First-principles data

[PBE0@PBE] Ca3In2As4 (Pnnm): computed VBM–CBM gap = 1.44 eV